1. perovskite IrO$_{3}$Sr (No. 62), isolated Cu impurity: r2SCAN (remark: it replaces Ir; with a chemical potential of 0.0 eV for the replaced atom) heat of solution from its element -0.45 eV
2. O$_{4}$SrW (No. 125), interstitial Sr: HSE06 (remark: further charges may be stable) transition level above valence band (+2/+1) 4.20 eV, transition level below conduction band (+2/+1) 1.14 eV
3. YScAl4 (F-43m), (111) surface, ending in 3 Al over Sc and, on the other side, ending in Y over Al: r2SCAN mean surface energy 1.40 J/m², mean tensile surface stress averaged over directions 2.0 N/m
4. GaIn$_{7}$O$_{12}$ (No. 15), Si replacing Ga, Δμ at the growth limit of lowest defect ΔH$_{f}$: r²SCAN with HSE06 band edges formation energy with Fermi level at valence band top (charge +1) -1.73 eV, formation energy with Fermi level at valence band top (charge 0) 0.90 eV
5. ErPO4 (erbium orthophosphate) (I4_1/amd), C_O defect: HSE06 (remark: further charges may be stable; 4f levels left out) transition level above valence band (0/-1) 4.19 eV, transition level below conduction band (0/-1) 3.90 eV, transition level above valence band (-1/-2) 5.27 eV, transition level below conduction band (-1/-2) 2.81 eV
6. 4H-S$_{2}$Sn, Eu replacing Sn, Δμ at the growth limit of lowest defect ΔH$_{f}$: r²SCAN+rVV10 with HSE06 band edges formation energy with Fermi level at valence band top (charge +1) 2.00 eV, formation energy with Fermi level at valence band top (charge 0) 2.35 eV, formation energy with Fermi level at valence band top (charge -1) 3.23 eV, formation energy with Fermi level at valence band top (charge -2) 5.46 eV
7. Nb$_{5}$Ta$_{3}$ (001) (No. 123), outermost layer Nb, subsurface Ta, Nb, Nb, Ta, Nb and Ta: r2SCAN work function 3.62 eV
8. Al$_{2}$CS (No. 115), B replacing C: HSE06 transition level above valence band (+1/0) 0.46 eV, transition level below conduction band (+1/0) 0.72 eV
9. CoSnY (100) (No. 62), outermost layer Y, subsurface Co: r2SCAN surface energy 1.41 J/m2
10. Co2VSn (Fm-3m), (110) surface, ending in Co2VSn over Co2VSn: r2SCAN work function 4.65 eV
11. GeO$_{2}$ (100) (No. 33), outermost layer O, subsurface Ge, O and O, from the bulk band edges: r2SCAN electron affinity 4.03 eV
12. Be$_{12}$W (110) (No. 139), outermost layer 2 Be, subsurface 2 Be and 2 Be: r2SCAN work function 5.26 eV
13. M'-LuO$_{4}$Ta (010), outermost layer 2 O, subsurface Lu: r2SCAN tensile surface stress averaged over directions 1.5 N/m
14. takedaite (B$_{2}$Ca$_{3}$O$_{6}$), interstitial H atom: DD-RSH-CAM transition level above valence band (+1/-1) 5.30 eV, transition level below conduction band (+1/-1) 3.50 eV
15. SeTeZn$_{2}$ (No. 156), F replacing Te: HSE06 transition level above valence band (+1/-1) 1.36 eV, transition level below conduction band (+1/-1) 0.14 eV
16. skippenite (Bi2TeSe2) (R-3m), Se on Bi's site: r²SCAN+rVV10 with HSE06 band edges transition level above valence band (+1/-1) 0.47 eV, transition level below conduction band (+1/-1) 0.72 eV